When TlUF<sub>6</sub> (R-3) is calculated with r²SCAN (remark: doubtful; without LO-TO splitting), the top zone-centre optical mode is 590 cm⁻¹.

When SrMg<sub>2</sub>Au<sub>2</sub>Sn<sub>2</sub> (R-3m) is calculated with PET-MAD-S 1.6 (machine-learned potential), the G<sub>H</sub> is 25.26 GPa, the isotropic Young's modulus in the Voigt–Reuss–Hill (VRH) scheme is 65.25 GPa, the elastic constant C<sub>11</sub> is 120.2 GPa, the elastic constant C<sub>12</sub> is 38.50 GPa, the elastic constant C<sub>13</sub> is 25.25 GPa and the elastic constant C<sub>33</sub> is 71.12 GPa.

When NiCu<sub>6</sub> (C2/m) (uniaxial [010] strain of +1.5%, laterally clamped) is calculated with HSE12, the calculated bandgap energy is 0.0 eV.

When ScO<sub>2</sub> (C2/m) (+2.4% biaxial (001) strain at constant perpendicular cell length) is calculated with BLYP, the calculated bandgap energy is 3.3 eV.

When Na<sub>2</sub>HgMnCl<sub>6</sub> (R3) (ferromagnetic (10-10) sheets with alternating magnetization) is calculated with r²SCAN, the maximum site-projected spin moment is 4.504 μ_B and the E − E<sub>FM</sub> (FM-initialized reference) is -9.05 meV per Mn atom.

When VSi<sub>2</sub>C<sub>3</sub> (Cm) is calculated with SevenNet-l3i5 (machine-learned potential), the Debye characteristic temperature from elastic data is 710.4 K.

We ran PET-OMat-S (machine-learned potential) on MgV<sub>2</sub>O<sub>5</sub> (Cmcm) (uniaxially strained by -2.4% along [001]) and found that its strain energy E<sub>s</sub> is 2.431 meV per atom and its σ (uniaxial, tension positive) is -2.457 GPa.

When Bi<sub>2</sub>AsTe (R-3m) is calculated with r2SCAN+SOC (remark: doubtful: it includes the strain energy of another functional's geometry), the heat of formation is 0.0 eV/atom.

When Sr3SiSe (Imma) is calculated with vdW-DF-C09 (remark: doubtful: the gap is so narrow that the bands may be inverted), the m<sub>e</sub>* is 0.16 m_e.

We ran sX-LDA on ordered InP<sub>0.5</sub>As<sub>0.5</sub> (R-3m) and found that its calculated bandgap energy is 0.5 eV.

When Hf<sub>4</sub>N<sub>2</sub>O<sub>5</sub> (I4cm) is calculated with MACE-MPA-0 (machine-learned potential) (remark: without LO-TO splitting), the top zone-centre optical mode is 726 cm⁻¹.

We ran HSE06 on ZnV<sub>2</sub>O<sub>6</sub> (C2) and found that its threshold energy for strong absorption (10 per micrometer) is 4.376 eV, its reflectance at 589 nm is 14.57 %, its refractive index at 589 nm is 2.235, its Im(ñ) at 589 nm is 0.000, its refractive index at 193 nm is 2.608 and its Im(ñ) at 193 nm is 1.400.

When Ca7Bi3O2 (I4/mmm) (+2.4% biaxial strain in the (001) plane) is calculated with HSE06 (remark: doubtful), the strain energy E<sub>s</sub> is 5.995 meV per atom.

When ferroelectric thiourea (CH<sub>4</sub>N<sub>2</sub>S) is calculated with GW (G₀W₀@HSE06), the calculated direct gap E<sub>g</sub>,dir is 6.342 eV.

When pyrochlore Bi<sub>2</sub>Sn<sub>2</sub>O<sub>7</sub> (Fd-3m) ((110) in-plane biaxial strain of +2%) is calculated with PBEsol (remark: doubtful), the m<sub>h</sub>* (harmonic average over directions) is 3.094 m_e.

We ran MACE-MPA-0 (machine-learned potential) on Re<sub>4</sub>Fe<sub>2</sub>CoNi<sub>3</sub> (P4mm) and found that its frequency of the lowest Γ-point optical mode (negative values denote imaginary frequencies) is 67.07 cm⁻¹.

We ran PBEsol on Os<sub>4</sub>Ni<sub>5</sub> (I4/mmm) and found that its heat of formation is 0.2 eV/atom.

We ran MACE-MPA-0 (machine-learned potential) on SrSnTi<sub>2</sub>O<sub>6</sub> (R3) (remark: doubtful: it relaxed to a cell whose proportions differ from the given one's by over 8%) and found that its elastic constant C<sub>44</sub> is 9.71 GPa, its isotropic Poisson ratio (VRH) is 0.326, its polycrystalline longitudinal elastic wave velocity v<sub>l</sub> is 4.532 km/s, its aggregate shear-wave velocity V<sub>S</sub> is 2.302 km/s and its Debye characteristic temperature from elastic data is 307.1 K.

When TaIr<sub>3</sub>Ga<sub>2</sub> (P4/mmm) (at 5 GPa) is calculated with mBEEF, the calculated bandgap energy is 0.0 eV.

When GeSb2 (Pbam) is calculated with rev-vdW-DF2, the volume per atom is 30 Å³/atom.

We ran HSE06 on B<sub>4</sub>Al<sub>2</sub>PSb<sub>5</sub> (P3m1) (remark: doubtful: it includes the strain energy of another functional's geometry) and found that its heat of formation is 0.2 eV/atom.

We ran MN15-L on Mg<sub>3</sub>RuAu<sub>2</sub> (P4/mmm) and found that its electronic DOS in a window of about ±0.2 eV centered on the Fermi energy is 0.422 states/eV per atom.

We ran HSE06 on Al<sub>2</sub>NbVO<sub>8</sub> (Pmma) ((001) in-plane biaxial strain of +1.2%) and found that its longest O–X distance (X = first-shell neighbor) is 1.839 Å and its out-of-plane strain ε<sub>⊥</sub> for the (001) orientation is -1.979 %.

We ran HSE06 on HfZr<sub>7</sub>N<sub>8</sub>O<sub>4</sub> (Imm2) and found that its volume per atom is 18 Å³/atom.